{"compound": "N_O near the a-SiO2/a-InGaZnO4 interface", "system": "1.3 Å into the a-InGaZnO4 from interface 1", "method": "HISS", "remark": "one site in one model; the glass itself may hold the carrier; the same calculation in HSE06 missed its lab check", "trap energy E_T − E_V for the 0/-1 transition, with respect to the a-InGaZnO4 valence band [eV]": 2.83}
{"compound": "Ti on Al's site with added H near the interface of amorphous Al2O3 on amorphous InGaZnO4", "system": "1.3 Å into the amorphous Al2O3 from interface 1", "method": "HISS", "remark": "one site in one model; the passivant doesn't stay bonded at the defect; its depth differs with its charge; the same calculation in HSE06 missed its lab check", "trap energy E_T − E_V for the +2/+1 transition, with respect to the a-InGaZnO4 valence band [eV]": 2.75}